Calculated properties

| crystal | symmetry | case | method | remark | result | measured |
|---|---|---|---|---|---|---|
| MoSi2-type AlAu2 | I4/mmm | under an applied pressure of 8 GPa | GGA-PBEsol | - | lowest optical phonon at the zone centre (negative if imaginary) 105.3 cm⁻¹ | - |
| CaMnSb2 | I4/mmm | - | GGA-PBE | not the ground state | lowest optical phonon at the zone centre (negative if imaginary) -60.78 cm⁻¹ | - |
| antiperovskite Ca3OPb | Pm-3m | -1% strain applied along the [110] axis | GGA-PBEsol | - | lowest optical phonon at the zone centre (negative if imaginary) 102.6 cm⁻¹ | - |
| Sn3SiO8 | R-3 | - | GGA-PBE | - | lowest optical phonon at the zone centre (negative if imaginary) 90.39 cm⁻¹ | - |
| SiO2 | I41/amd | - | GGA-PBEsol | - | lowest optical phonon at the zone centre (negative if imaginary) 337.6 cm⁻¹; mean electronic relative permittivity 3.256 | SiO2 (amorphous): electronic permittivity 2.25 |
| 1T-TaS2 | P-3m1 | +1% uniaxial strain along [1-100], other dimensions held | PBE+D3(BJ) | - | lowest optical phonon at the zone centre (negative if imaginary) 224.2 cm⁻¹ | - |
| Al2KNaTe4 | I422 | -1.5% strain applied along the [001] axis | PET-OMAD-S (machine-learned potential) | - | lowest optical phonon at the zone centre (negative if imaginary) 50.40 cm⁻¹ | - |
| NNb4 | Pm-3m | - | SevenNet-0 (machine-learned potential) | - | lowest optical phonon at the zone centre (negative if imaginary) 96.30 cm⁻¹ | - |
| 1T-Se2Ti | - | +1% isotropic strain within the (0001) plane | r2SCAN+D3(BJ) | - | lowest optical phonon at the zone centre (negative if imaginary) 140.9 cm⁻¹ | - |
| SSeSn | - | free-standing 2D crystal, isotropic in-plane strain of +1.6% | PBE+rVV10L | - | lowest optical phonon at the zone centre (negative if imaginary) 129.3 cm⁻¹ | - |
| SC16 AsGa | Pa-3 | under an applied pressure of 4 GPa | revPBE | doubtful | lowest optical phonon at the zone centre (negative if imaginary) 63.29 cm⁻¹ | - |
| Hf2KLaO6 | Fm-3m | - | GGA-PBEsol | - | lowest optical phonon at the zone centre (negative if imaginary) -238.8 cm⁻¹; mean electronic relative permittivity 4.915; long-wavelength refractive index (mean over directions) 2.217; birefringence (extraordinary less ordinary index) 0.000 | - |
| CuPt-ordered GaInSb2 | - | - | PBE+D3(BJ) | - | lowest optical phonon at the zone centre (negative if imaginary) 34.45 cm⁻¹ | - |
| AlB3N2P2 | P3m1 | - | GFN1-xTB (tight binding) | - | lowest optical phonon at the zone centre (negative if imaginary) 142.2 cm⁻¹ | - |
| InN4Sc3 | C2/m | under an applied pressure of 6 GPa | GGA-PBE | - | lowest optical phonon at the zone centre (negative if imaginary) 137.5 cm⁻¹; mean electronic relative permittivity 9.593; long-wavelength refractive index (mean over directions) 3.097 | - |
| GaSb | I-4m2 | -0.75% strain applied along the [110] axis | RPBE | - | lowest optical phonon at the zone centre (negative if imaginary) 43.52 cm⁻¹ | - |